First-principles data

MgZr3N4 in I4/mmm, (100) surface by r²SCAN -> r²SCAN adsorption energy of H -0.01 eV, r2SCAN Ead(CH3) 0.44 eV, atomic hydrogen adsorption energy minus CH3 adsorption energy from the r²SCAN meta-GGA -0.45 eV
gadolinium aluminate perovskite by r2SCAN+U, at the ground state's structure -> estimated depth of the Ce³⁺ 5d level below the conduction band edge 0.10 eV
Ru2TaY(210) surface in Fm-3m, #225 by r²SCAN -> surface energy γ 2.12 J/m2
CsN3O4 (cesium dinitramide) in Pca21, #29, (010) surface plane by r²SCAN -> surface energy γ 0.10 J/m2
Bi2CaO4 in C2/c, #15 by r²SCAN -> bulk modulus B 31 GPa
FeRe2Si in Imm2, #44 by r²SCAN -> bulk modulus B 288 GPa
YbCu4Ga8 in I4/mmm by r²SCAN -> magnetic moment 0.00 Bohr magnetons per atom
BeCa2N2 in C2/m, #12 by an estimate of the branch point (r2SCAN) -> branch-point energy relative to the valence band maximum 1.26 eV